Simulation summary

reaction Ru(PhEt)(chd)* + O* → Ru(chd)* + cyclo[C(CH2CH3)CH(O)CHCHCHCH]* on Ru(10-11), PhEt: ethylbenzene, chd: 1,3-cyclohexadiene by RPBE//rev-vdW-DF2 (remark: an adsorbed state has a lower form, perhaps behind a barrier; a lower path, on which other bonds change too, may exist; only an estimate, as no saddle converged) → activation barrier from the separately adsorbed reactants 1.49 eV
amorphous In-Ga-Zn oxide (In:Ga:Zn = 4:1:1), O atom (bonded to 1 In and 2 Ga; to 2 In and 2 Ga without the defect; 3.29 Å from the defect) at an O vacancy holding one H (charge -1; as H on metal; the missing O was bonded to 3 In and 1 Zn; nearest metals In at 1.9 Å, Zn at 2.2 Å, In at 2.3 Å, In at 2.5 Å and Ga at 3.2 Å) by HSE06 on r2SCAN geometries (remark: such values missed their lab check; a learned potential made the glass; it may ionize in a larger cell; metals trap two of the electrons, and in HSE06 such forms are almost never as stable as charge +1) → quadrupole coupling C_Q of ¹⁷O 5.32 MHz
amorphous mixed oxide of indium, gallium and zinc in the atomic proportions 3:1:2, O atom (neighbours Ga at 1.88 Å (which has 5 O), Zn at 2.07 Å (5 O), In at 2.08 Å (5 O), Zn at 2.27 Å (5 O); 3.16 Å from the defect) at an O vacancy (charge +2; the missing O was bonded to 3 In; nearest metals In at 2.5 Å, In at 2.6 Å, In at 3.0 Å, Zn at 3.2 Å and Zn at 3.4 Å) by LAK with a full core hole on r2SCAN geometries (remark: such values missed their lab check; a learned potential made the glass) → shift of the onset of the O K-edge absorption (relative to the same atom without the defect) -0.43 eV, shift of the centroid of the O K-edge absorption (relative to the same atom without the defect) 0.60 eV
short-circuited NbN(111)/wz-Al0.86B0.14N(0001)/NbN(111) heterostructure with each electrode terminated by its Nb plane, monodomain film with 8 cation planes, chemically ordered with the minority cation in zigzag chains, lattice mismatch taken up by straining the rocksalt NbN by r2SCAN+rVV10 (remark: not checked against measurements; an electrode reconstructed; an interface reacted) → out-of-plane electric field in the film (negative if it opposes the polarization) 2.5 MV/cm
(1,3-cyclohexadiene)(methylcyclopentadienyl)iridium adsorbed on Ir(111), with a quarter layer of O in fcc hollows (2×2), coverage 0.98 per nm², intact by r2SCAN+rVV10 (remark: partly dissociated, with a bond stretched by over 18%; a bond of the surface opens) → largest change in C-H bond length on adsorption 0.011 Å
amorphous mixed oxide of indium, gallium and zinc in the atomic proportions 1:2:1, O atom (bonded to 2 Ga and 1 Zn; 3.48 Å from the defect) at interstitial H (charge -1; as a hydroxyl; nearest metals In at 2.7 Å, In at 2.9 Å, Ga at 3.1 Å, Ga at 3.2 Å and In at 3.2 Å) by r²SCAN (remark: not checked against measurements; a learned potential made the glass; metals trap two of the electrons, and in HSE06 such forms are almost never as stable as charge +1; includes a lasting rearrangement of the glass; without the cell's charged background, about 0.2 eV higher per unit of positive charge; with the core hole its sign may differ) → initial-state O 1s binding-energy shift (relative to its element's mean in the defect-free film) -0.12 eV, initial-state O 1s binding-energy shift (relative to the same atom without the defect) -0.48 eV
bimolecular gas-phase exchange ZrF4 + SiH2Cl2 → ZrHF3 + SiHCl2F by ωB97M-V//ωB97X-D3(BJ) (remark: not checked against measurements) → transition-state enthalpy at 298 K (relative to the separated reactants, singlet path, step 2 of 2) 58.7 kJ/mol
PtAl [P213], free-standing 2.1 nm diameter [100] nanowire, 116 atoms per repeat, as Al58Pt58, 300 K, current along the wire by RPBE on rescaled r2SCAN geometries (remark: not checked against measurements; the k-mesh may miscount a channel) → ballistic conductance (Fermi level shifted by -0.2 eV) 8.91 G₀, ballistic conductance (Fermi level shifted by -0.1 eV) 8.48 G₀, ballistic conductance (Fermi level shifted by +0.1 eV) 5.72 G₀, ballistic conductance (Fermi level shifted by +0.2 eV) 6.14 G₀
amorphous mixed oxide of indium, gallium and zinc in the atomic proportions 3:2:1, In atom (with a share of the trapped electrons; neighbours O at 2.16, 2.19, 2.26 and 2.38 Å; nearest metal In at 3.12 Å; 3.23 Å from the defect) at interstitial H (charge -1; as a hydroxyl; nearest metals Ga at 2.5 Å, In at 2.6 Å, Zn at 2.6 Å, Zn at 3.0 Å and In at 3.1 Å) by r²SCAN (remark: such values missed their lab check, which had only other elements; a learned potential made the glass; it may ionize in a larger cell; metals trap two of the electrons, and in HSE06 such forms are almost never as stable as charge +1; includes a lasting rearrangement of the glass) → quadrupole coupling C_Q of ¹¹⁵In 219 MHz, field-gradient asymmetry η 0.56
bare monoclinic HfO2(001), surface Hf atom (bonded to 6 O; 0.9 Å below the adsorbate-free surface's top heavy atom) beside intact adsorbed trisilylamine, coverage 0.95 per nm² by r2SCAN on r2SCAN+rVV10 geometries (remark: the surface is metastable, as it has a lower form; at best metastable, as a reacted form is lower; a bond of the surface opens) → Bader charge of Hf (ground state) 2.65 e, Bader charge of Hf (with the core hole, counting its charge) 2.79 e
interstitial metal impurity, Ca, in hydrogenated amorphous Si with 10 at.% H, average of the lowest-energy sites of the cells by r2SCAN+rVV10 on r2SCAN geometries (remark: not checked against measurements; a learned potential made the glass) → transition level above valence band (+2/0) 0.47 eV
2H-MoS2 (P63/mmc) with Re on 4.17% of the Mo sites (7.7×10²⁰ cm⁻³), bulk layered crystal, periodic array of neutral dopants, at the undoped r2SCAN+rVV10 lattice, no spin-orbit coupling by TASK on r2SCAN+rVV10 geometries (remark: not checked against measurements) → band velocity relative to the undoped band's (corrected for the array's band folding, at the Fermi surface) 1.04, spectral weight kept by the unfolded band (at the Fermi surface) 83 %, share of the band on Re (at the Fermi surface) 3.0 %, share of the band on the replaced atom before doping (at the Fermi surface) 2.9 %
monoclinic zirconia [P21/c], H_i–Ta_Zr complex, charge +1, spin 1/2, about C1 symmetry, nucleus: Zr with 7 O at 2.05 to 2.25 Å, 3.4 Å from the atom with the most spin by PBEsol on HSE06 geometries (remark: this charge is never the stable one) → net spin on the atom (in its Voronoi cell) 0.034 electrons
amorphous InGaZnO4 capped with amorphous Al2O3, added Cl atom (bonded to 2 Al at 2.36 to 2.42 Å with an angle of 109°; 0.3 Å into the amorphous Al2O3 from the interface) at an O vacancy with added 2 Cl (charge 0; 0.4 Å into the amorphous InGaZnO4 from the interface) in a stack by HSE06 ΔSCF (remark: atoms' shifts narrowly missed their lab check; one small model of the interface; includes a wider rearrangement of the stack) → core-level Cl 2p3/2 binding energy (on a scale that puts the mean O 1s line of the amorphous Al2O3 at 531 eV, calibrated to one measured line of each element) 198.92 eV
α-cristobalite SiO2(101) with 4.9 single silanols per nm², reaction O-H* + O-Sn(NMe2)3* → (O)2Sn(NMe2)2* + HNMe2 (later ligand exchange; following O-H* + Sn(NMe2)4 → O-Sn(NMe2)3* + HNMe2; the grafted Sn is bonded to one O of the surface), 1.63 nm² cell by HSE06-D3(BJ)//r2SCAN+rVV10 (remark: the saddle covers only a later part of the step) → theoretical gap of the thin slab with its surface states (at the transition state) 3.89 eV
A-type lanthanum oxide, Co_La center, spin-polarized, total moment 3 μB at charge state -1 and 2 μB at charge state -2, not the lowest-energy structure but a metastable one at charge state -2 by HISS (remark: it has rearranged away from the named sites; such values missed their lab check) → vertical photoionization energy (electron release from charge -2) 2.79 eV
ZnO (P63mc) with Tl on 2.78% of the Zn sites (1.2×10²¹ cm⁻³), periodic array of neutral dopants, at the undoped r2SCAN lattice, no spin-orbit coupling by LAK on r2SCAN geometries (remark: not checked against measurements; its carriers are neither clearly free nor bound) → shift of the valence band edge on doping (aligned at the host's cores) 0.005 eV, spectral weight kept by the valence band edge 96 %, share of the valence band edge on Tl 0.2 %, spin splitting of the valence band edge (minority minus majority) 0.018 eV
fragmentation of adsorbed CHCHCC into C2H2 and C2 adspecies on Al-terminated Ni2Al3(10-11) by RPBE//rev-vdW-DF2 (remark: not checked against measurements) → reaction energy (each species adsorbed separately) 0.45 eV
amorphous In-Ga-Zn oxide (In:Ga:Zn = 4:2:3), O atom (bonded to 3 In; 2.49 Å from the defect) at an O vacancy (charge +2; the missing O was bonded to 4 In; nearest metals In at 2.3 Å, In at 2.5 Å, In at 2.6 Å, Zn at 3.2 Å and In at 3.4 Å) by LAK on r2SCAN geometries (remark: such values missed their lab check; a learned potential made the glass) → quadrupole coupling C_Q of ¹⁷O 3.81 MHz
amorphous indium gallium oxide with an atomic In:Ga ratio of 2:1, Ga atom (neighbours O at 1.83, 1.83, 1.90 and 1.92 Å; nearest metal In at 3.22 Å; 2.23 Å from the defect) at interstitial H (charge +1; as a hydroxyl; nearest metals Ga at 2.2 Å, Ga at 2.5 Å, In at 2.7 Å, In at 2.8 Å and Ga at 2.8 Å) by HSE06 on r2SCAN geometries (remark: such values missed their lab check; a learned potential made the glass) → quadrupole coupling C_Q of ⁷¹Ga -17.0 MHz, field-gradient asymmetry η 0.75
pristine tetragonal W2N (001), isostructural with β-Mo2N, ordered monolayer of the carboxylic acid C5H10O2 (R-COOH → RCOO* + ½ H2, R = butyl), 2-molecule cell, 3.64 molecules/nm² by rev-vdW-DF2 (remark: not checked against measurements) → work function of the uncoated surface 4.23 eV
reaction Si2H6* → SiH3SiH2* + H* on Si-terminated IrSi(011) (axes b < a < c) precovered with 2.5 CH2CHCH2 per nm², surface cell area 1.57 nm² by harmonic transition-state theory on rev-vdW-DF2 (remark: this method missed its lab check on clean surfaces' barriers; the saddle has no imaginary mode on a rigid slab; the saddle is mainly another motion than the bond's breaking) → log10 of the backward rate constant in s⁻¹ (300 °C, per site at unit coverages) -5.8, log10 of the reaction probability per collision from the gas (300 °C, if the layer doesn't block it) -2.5
nickel disilicide [Fm-3m], O_i center, in 1 bar H2O + 1 bar H2, provided no compound precipitates by PBEsol on rescaled r2SCAN geometries (remark: not checked against measurements) → log10 of the solubility in O atoms per host atom (100 °C) -21.5, log10 of the solubility in O atoms per host atom (400 °C) -12.6, log10 of the solubility in O atoms per host atom (800 °C) -8.3
clean (10-10)-oriented AlN surface, N atom (in H3N2; bonded to H and N, and to Al of the surface) of the adsorbed product of the step N2H4 → NHNH2* + H* (N2H4 dissociates at a bond to H), surface coverage 1.08 nm⁻² by r2SCAN+rVV10 (remark: the product may have lower forms) → bond length N-H 1.01 Å, bond length N-N 1.47 Å, bond length N-Al (to the surface) 1.89 Å, height above the adsorbate-free surface's top heavy atom 1.8 Å
surface-hydroxylated (0001) α-Al2O3 (areal density of bridging OH = 15.3 nm⁻²), Al atom (in C2H6AlO; bonded to O and C, and to 2 O of the surface) of the adsorbed product of the step O-AlMe2* + H2O2 → O-AlMe(OMe)* + H2O (earlier: AlMe3 monomer binds at O-H and loses Me as CH4), surface coverage 0.73 nm⁻² by r2SCAN ΔSCF on r2SCAN+rVV10 geometries (remark: its lab check passed, but had no case like this; the product may have lower forms) → core-level Al 2p3/2 binding-energy shift (relative to the substrate's own line) -0.02 eV, initial-state part of the Al 2p3/2 shift (relative to the substrate's own line) -0.35 eV, final-state (screening) part of the Al 2p3/2 shift (relative to the substrate's own line) 0.33 eV
amorphous mixed oxide of indium, gallium and zinc in the atomic proportions 1:1:2, O atom (bonded to 1 In and 3 Zn at 1.90 to 2.17 Å), pristine, quenched model 8 by LAK on r2SCAN geometries (remark: such values missed their lab check; a learned potential made the glass) → quadrupole coupling C_Q of ¹⁷O -0.85 MHz
pristine β-Ga2O3(010), reaction GaCl3* + TMEDA(g) → GaCl3(TMEDA)* (TMEDA = tetramethylethylenediamine) at a top Ga atom (originally bonded to 3 O), 1.37 nm² surface cell by ωB97M-V//r2SCAN+rVV10 (remark: not checked against measurements; a state may be metastable; the surface is metastable, as it has a lower form) → reaction energy of the ligand's uptake -1.73 eV
Si-H bond oxidation by H2O2 together with NH3 in water, with the Si(SiH3)F2-H cluster representing silicon, 3 extra explicit H2O, preassociated etchant at 1 mol/L, multistep oxidation by ωB97M-V/SMD//B3LYP-D4 (remark: this method missed its lab check; the change with temperature is unreliable; probably too high, as this functional overestimates saddles with a long O-O bond) → Gibbs energy barrier at 80 °C (largest rise from the reactants or any minimum reached first, even off the path) 76.9 kJ/mol, log10 of the Eyring rate per bond in s⁻¹ (80 °C, 1 mol/L of preassociated etchant) 1.5
fluorinated wurtzite ZnO(10-10), with 11.9 F per nm², surface Zn atom (bonded to O and 2 F, and to F of the adsorbate; 1.2 Å below the adsorbate-free surface's top heavy atom) beside intact adsorbed MoF6, coverage 0.75 per nm² by r2SCAN ΔSCF on r2SCAN+rVV10 geometries (remark: its lab check passed, but had no case like this; the surface is metastable, as it has a lower form; partly dissociated, with a bond stretched by over 18%; at best metastable, as a reacted form is lower; a bond of the surface opens) → core-level Zn 2p3/2 binding-energy shift (relative to the substrate's own line) 0.44 eV, initial-state part of the Zn 2p3/2 shift (relative to the substrate's own line) -0.42 eV, final-state (screening) part of the Zn 2p3/2 shift (relative to the substrate's own line) 0.86 eV
amorphous indium gallium oxide with an atomic In:Ga ratio of 3:1, In atom (bonded to 5 O; 2.52 Å from the defect) at interstitial H (charge -1; as a hydroxyl; nearest metals In at 2.5 Å, In at 2.5 Å, In at 2.8 Å, In at 3.0 Å and In at 3.3 Å) by LAK on r2SCAN geometries (remark: such values missed their lab check, which had only other elements; a learned potential made the glass; it may ionize in a larger cell; metals trap two of the electrons, and in HSE06 such forms are almost never as stable as charge +1; includes a lasting rearrangement of the glass) → quadrupole coupling C_Q of ¹¹⁵In 178 MHz
the reaction MoF4* → MoF3* + F* on Si-terminated Mo3Si(110) precovered with 17.7 Si per nm², 1.35 nm² cell by r2SCAN+rVV10//rev-vdW-DF2 (remark: this method puts whole depositions too far uphill; the surface itself rearranges; an adsorbed state may be short-lived; the search may have missed a lower arrangement of the layer) → reaction energy (each species adsorbed separately) -1.52 eV
post-reaction complex of the gas-phase protolysis Ir(CH3O)F5 + CH3OH → Ir(CH3O)2F4 + HF, spin quartet by PBE0-D3(BJ)//ωB97X-D3(BJ) (remark: not checked against measurements; strong spin-orbit coupling is left out) → enthalpy at 298 K relative to the separated reactants -77.3 kJ/mol